DFT results

| crystal | symmetry | system | method | computed band-gap energy [eV] | experiment |
|---|---|---|---|---|---|
| AuNi₄Pt₅ | P4/mmm | - | r2SCAN+rVV10 | 0.0 | - |
| Pt2Ni3Pb4 | P3m1 | -2.25% biaxial strain in the (0001) plane, other dimensions held | DFT-PBEsol | 0.0 | - |
| anti-K2NiF4-type As₂Ca₄O | - | - | DFT-r2SCAN | 1.6 | - |
| CPbY₃ | Pm3̄m | biaxially strained by +1.6% in the (110) plane, cell otherwise fixed | TM | 0.0 | - |
| CdIn4P4S | R3m | -1% biaxial strain in the (0001) plane | PBEsol+D3 | 0.6 | - |
| GaAl3P2Sb2 | Amm2 | - | DFT-r2SCAN | 0.8 | - |
| C₂H₈CdI₂N₄Se₂ | P2₁/c | lattice fixed to that of C₂H₈CdI₂N₄S₂ | DD-RSH-CAM | 5.1 | - |
| ReSe₇TeW₃ | P3m1 | - | HSE06+D3(BJ) | 0.0 | - |
| Ag₃LaSb₂ | P3̄m1 | - | DFT-HSE06 | 0.1 | - |
| Se | R-3m | at 4 GPa | HSEsol | 0.0 | Se (hexagonal, P3121) at ambient pressure: band gap = 1.74 eV (300 K, direct) |
| Na₂Se₄SiZn | I4̄ | pressurized to 4 GPa | CAM-B3LYP | 5.9 | - |
| AsB₂In₂PSb₂ | Amm2 | - | DFT-r2SCAN | 0.0 | - |